Within r2SCAN+rVV10, tetragonal S2Sr in I4/mcm is found to have an Eb (indirect exciton, incl. ionic screening) of 0.1034 eV, an EB of the lowest-lying exciton with ionic screening included of 0.1034 eV, a radius of the lowest excitonic state with phonon screening of 8.7 angstrom, a 90th-percentile phonon energy weighted by contribution to ionic screening of 30 meV and a relative lowering of the binding energy Eb of the lowest-lying exciton, direct or indirect, by lattice polarization of 41 %.